Calculated properties

Crystal & Space group & Case & Method & Result & observed \\
\hline
K3Pd4Ag6Au5 & P6/mmm & - & r2SCAN meta-GGA & V/N 20.8 Å³ per atom & - \\
germanium disulphide & No. 55 & gap: HSE06, wavelength: 589, thickness: 500 & r2SCAN with independent particles and HSE06's gap, at long wavelengths & independent-particle refractive index in the long-wavelength limit 2.30; long-wavelength birefringence in the independent-particle approximation 0.074 & GeS2 (amorphous): refractive index 2.2 (at 589 nm) \\
S4Si & No. 141 & - & time-dependent LDA & position of the main maximum of −Im(1/ε) in TD-DFT 19.7 eV & - \\
Sn4Sb5Te3 & P3m1 & no spin & r2SCAN+rVV10 & density ρ 6.52 g/cm^3; cohesive energy 3.06 eV/atom; density of states at the Fermi energy 0.277 per eV per atom & - \\